Calculated properties

ordered IrAl0.5Ga0.5 (Fm-3m) (on the lattice of Ir2ZnGa) was studied in r²SCAN, where its electron-phonon coupling constant λ equals 0.168 and its electron mean free path at 300 K equals 43.17 nm.
TaZn6Al (P4/mmm) was studied in HSE06, where its ΔH_f equals 0.04 eV/atom.
ordered K1.25Li0.75O (P-43m) was studied in MACE-MPA-0 (machine-learned potential), where its ΔH_f equals -1.11 eV/atom.
Within HSE06, Cu2CdSnS2Te2 (Fmm2) is found to have a ΔH_f of -0.40 eV/atom.
BaCu2SiSe2Te2 (C2) was studied in r²SCAN (remark: without LO-TO splitting), where its highest Γ-point phonon frequency equals 398 1/cm.
ScCoPtAg (Pmmm) was studied in r²SCAN (remark: doubtful: the cell and its end members may not have kept one structure), where its ScPt2Ag–ScCo2Ag mixing energy (P4/mmm endmembers as reference) equals 7.678 meV per atom.
Within PBEsol, InGaSSe2 (Cc) is found to have a ΔH_f of -0.55 eV/atom.
ordered In0.75Ga0.25N (I-42m) (+3% biaxial strain in the (001) plane, other dimensions held) was studied in HSE06, where its computed direct gap E_g,dir equals 0.648 eV.
InCdVBr6 (P312) was studied in optB86b-vdW, where its magnetization M equals 0.22 μB per atom.
AgAlSiTe4 (I-4) was studied in r²SCAN, where its ΔH_f equals -0.30 eV/atom.
Within PBEsol, Rh6ZnGaSn4 (P6/mmm) is found to have a crystal density of 9.189 g/cm³, a mean nearest-neighbour distance of 2.674 Å, a cell parameter a of 5.462 Å, a length of lattice vector c of 8.586 Å and an average distance from the Rh site to its 10 nearest neighbors of 2.704 Å.
Within optB86b-vdW, GaAl2BAs4 (R3m) (remark: doubtful: the gap is so narrow that the bands may be inverted) is found to have a harmonic average of the effective mass of holes over crystal directions of 0.145 m0.